compound; case; theory; remark; ionisation potential shift relative to the clean slab (measured from the bulk valence band maximum, averaged over the two faces) [eV]
substrate-free HfO₂ film with a thickness of 8 cation layers, cut parallel to the (011) plane of the polar Pca21 crystal; bulk polarization along c, 1×2 supercell, OH⁻ on the positive termination and H⁺ on the negative one, each at a coverage of 1 per 74 Å² cell; one-shot HSE06 on r2SCAN+rVV10 orbitals and geometries; "not checked against measurements; the bare film is only metastable; sensitive to the arrangement of H"; 0.48